Computed values

| compound | system | theory | remark | Bader charge of Pt (ground state) [e] | Bader charge of Pt (with the core hole, counting its charge) [e] |
|---|---|---|---|---|---|
| Pt(111) (clean surface) | surface Pt atom (bonded to H and 9 Pt, and to Ge of the adsorbate; 0.1 Å above the adsorbate-free surface's top heavy atom; one of 3 alike) beside reacted GeH4 (split into GeH (on Pt) and 3 × H (on Pt)), coverage 0.94 per nm² | r2SCAN on r2SCAN+rVV10 geometries | other products may be lower | -0.18 | -0.09 |